At the MS2 level, 2H-CSi (+2.4% biaxial strain in the (10-10) plane) shows an energy relative to the unstrained cell of 19.71 meV/atom and a mean in-plane stress, positive in tension of 12.82 GPa.
According to SevenNet-l3i5 (machine-learned potential), Pb2GaSbO6 (P4/mmm) (+2.25% uniaxial strain along [110]) has an energy relative to the unstrained cell of 4.535 meV/atom and a uniaxial stress, positive in tension of 4.943 GPa.
According to DFT (r2SCAN), cubic perovskite SrNbO3 (Pm-3m) (-1% uniaxial strain along [110]) has an energy relative to the unstrained cell of 0.784 meV/atom and a uniaxial stress, positive in tension of -1.950 GPa.
At the DFT-PBEsol level, B20 CoSi (+2.4% biaxial strain in the (111) plane) shows an energy relative to the unstrained cell of 16.26 meV/atom and a mean in-plane stress, positive in tension of 10.08 GPa.
According to CHGNet 0.3.0 (machine-learned potential), zinc-blende AlAs (F-43m) (+0.8% biaxial strain in the (110) plane) has an energy relative to the unstrained cell of 0.450 meV/atom and a mean in-plane stress, positive in tension of 0.354 GPa.
At the PET-OMat-S (machine-learned potential) level, rhombohedral BrIn2Ni3P (R3m) (-2% biaxial strain in the (0001) plane) shows an energy relative to the unstrained cell of 5.622 meV/atom and a mean in-plane stress, positive in tension of -2.745 GPa.
At the DFT-PBEsol level, tetragonal ordered Cd0.5Zn0.5O (P-4m2) (+2.4% biaxial strain in the (001) plane) shows an energy relative to the unstrained cell of 2.962 meV/atom and a mean in-plane stress, positive in tension of 1.434 GPa.
According to DFT-PBE, cubic potassium magnesium hydride (KMgH3) (Pm-3m) (+1.5% biaxial strain in the (001) plane, other dimensions held) has an energy relative to the unstrained cell of 1.519 meV/atom and a mean in-plane stress, positive in tension of 1.192 GPa.
According to PET-OMAD-S+D3(BJ) (machine-learned potential), Bi2Sb2Se3STe2 (Pm) (+2.25% shear strain between [100] and [010]) has an energy relative to the unstrained cell of 1.109 meV/atom and a shear stress of 0.604 GPa.
According to GFN1-xTB (tight binding), monoclinic Ge7Si6Sn (C2) (+1% biaxial strain in the (100) plane, other dimensions held) has an energy relative to the unstrained cell of 2.476 meV/atom and a mean in-plane stress, positive in tension of 1.635 GPa.
According to DFT-PBE, a freestanding sheet of S3Sb2 (+1.2% uniaxial strain along a shortest lattice vector) has an energy relative to the unstrained cell of 0.827 meV/atom and a uniaxial stress, positive in tension of 0.851 N/m.
According to SevenNet-0 (machine-learned potential), trigonal Al3As2P (P3m1) (+1.5% shear strain between [11-20] and [0001]) has an energy relative to the unstrained cell of 0.503 meV/atom and a shear stress of 0.476 GPa.
At the PET-OMAD-S (machine-learned potential) level, rhombohedral gallium scandium oxide (GaSc3O6) (R3) (+1% biaxial strain in the (0001) plane) shows an energy relative to the unstrained cell of 2.573 meV/atom and a mean in-plane stress, positive in tension of 3.736 GPa.
At the PET-OMAD-S (machine-learned potential) level, a freestanding sheet of S5SeW3 (+1.5% uniaxial strain along a shortest lattice vector) shows an energy relative to the unstrained cell of 2.289 meV/atom and a uniaxial stress, positive in tension of 1.798 N/m.
According to DFT-PBE, orthorhombic tin antimonide (SnSb) (Pmna) (-2% biaxial strain in the (001) plane) (remark: doubtful) has an energy relative to the unstrained cell of 5.222 meV/atom.
At the PET-OMat-S (machine-learned potential) level, monoclinic iridium platinum nickel silicide (IrPt2NiSi4) (Pm) (-3% biaxial strain in the (100) plane) shows an energy relative to the unstrained cell of 25.37 meV/atom and a mean in-plane stress, positive in tension of -9.660 GPa.
At the MACE-MPA-0 (machine-learned potential) level, rhombohedral B12C2Ga (R-3m) (+2.4% uniaxial strain along [0001], other dimensions held) shows an energy relative to the unstrained cell of 5.840 meV/atom and a uniaxial stress, positive in tension of 9.762 GPa.
At the EAM (force field) level, rhombohedral intermetallic PdAu (R-3m) (-1% biaxial strain in the (10-10) plane) shows an energy relative to the unstrained cell of 1.809 meV/atom and a mean in-plane stress, positive in tension of -1.840 GPa.
At the SevenNet-l3i5 (machine-learned potential) level, trigonal lanthanum yttrium aluminum oxide (La2YAl3O9) (P-3m1) (-0.8% uniaxial strain along [11-20]) shows an energy relative to the unstrained cell of 0.671 meV/atom and a uniaxial stress, positive in tension of -2.494 GPa.
At the DFT (LDA) level, Ba3SrNb2O9 (P-3m1) (-1.5% biaxial strain in the (0001) plane) shows an energy relative to the unstrained cell of 4.147 meV/atom and a mean in-plane stress, positive in tension of -3.014 GPa.
At the MACE-MPA-0 (machine-learned potential) level, a freestanding sheet of zirconium selenide (ZrSe2) (+2.4% uniaxial strain along a shortest lattice vector, other dimensions held) shows an energy relative to the unstrained cell of 4.490 meV/atom and a uniaxial stress, positive in tension of 1.380 N/m.
According to PBEsol+D3, hexagonal SeZn (+2.4% biaxial strain in the (10-10) plane, other dimensions held) has an energy relative to the unstrained cell of 12.49 meV/atom and a mean in-plane stress, positive in tension of 3.411 GPa.
At the PET-OMat-S (machine-learned potential) level, monoclinic zirconium titanium molybdenum nitride (ZrTi2Mo2N5) (C2/m) (-3% biaxial strain in the (001) plane, other dimensions held) shows an energy relative to the unstrained cell of 44.57 meV/atom and a mean in-plane stress, positive in tension of -24.90 GPa.
According to SevenNet-0 (machine-learned potential), a freestanding sheet of cadmium iodide (CdI2) (+3% biaxial strain in its plane) has an energy relative to the unstrained cell of 8.251 meV/atom and a mean in-plane stress, positive in tension of 0.757 N/m.
According to bond-order (force field), tetragonal ordered Zn0.5Cd0.5Te (P-4m2) (+3.6% biaxial strain in the (001) plane) has an energy relative to the unstrained cell of 13.59 meV/atom and a mean in-plane stress, positive in tension of 1.934 GPa.
At the PBE+D3(BJ) level, Hg2OI (C2/c) (+1.6% uniaxial strain along [100]) shows an energy relative to the unstrained cell of 1.159 meV/atom and a uniaxial stress, positive in tension of 0.932 GPa.
According to DFT-PBE, tetragonal NNbO (I4_1md) (-1% uniaxial strain along [110]) has an energy relative to the unstrained cell of 0.766 meV/atom and a uniaxial stress, positive in tension of -1.738 GPa.
At the DFT (LDA) level, rhombohedral aluminum oxide (Al2O3) (R3m) (+1.5% biaxial strain in the (0001) plane) shows an energy relative to the unstrained cell of 6.857 meV/atom and a mean in-plane stress, positive in tension of 8.188 GPa.
At the MACE-MPA-0 (machine-learned potential) level, rhombohedral zinc hafnium tin oxide (Zn2HfSnO6) (R3) (-0.8% biaxial strain in the (10-10) plane) shows an energy relative to the unstrained cell of 1.134 meV/atom and a mean in-plane stress, positive in tension of -1.893 GPa.
According to DFT-PBE, orthorhombic lead titanium oxide (PbTiO3) (Amm2) (-2% biaxial strain in the (001) plane) has an energy relative to the unstrained cell of 9.834 meV/atom and a mean in-plane stress, positive in tension of -6.209 GPa.
At the PET-OMat-S (machine-learned potential) level, monoclinic ordered Ge0.25Si0.75O2 (P2/m) (+1% biaxial strain in the (001) plane) shows an energy relative to the unstrained cell of 2.735 meV/atom and a mean in-plane stress, positive in tension of 5.112 GPa.
At the PET-OMAD-S (machine-learned potential) level, tetragonal ordered Hf0.5Zr0.5N (P4/mmm) (+3% biaxial strain in the (100) plane, other dimensions held) shows an energy relative to the unstrained cell of 35.66 meV/atom and a mean in-plane stress, positive in tension of 15.57 GPa.